DFT results

formula  case  functional  remark  E$_B$(Hf 4f7/2) (adsorbate-free surface E$_{vac}$ = 0, calibrated to one experimental line) [eV]
hydroxylated m-HfO$_2$(-111) with terminal and bridging OH coverages of 2.3 and 2.3 nm⁻²  Hf atom (bonded to 4 O, and to 2 O of the surface) of intact adsorbed Hf(OtBu)4, surface concentration Γ = 0.57 nm⁻²  PBEsol ΔSCF on r2SCAN+rVV10 geometries  its lab check passed, but had no case like this; its calibration, in a metal, may not carry over; less sure for a transition metal in a compound  21.00